Experimentally, unstrained SiC (zincblende, F-43m) has an electron mass of 0.31 m_e.
Q: What does DFT (LDA) give for 3C-silicon carbide (-3.6% biaxial strain in the (001) plane, other dimensions held)?
A: The mean electron effective mass is 0.29 electron masses.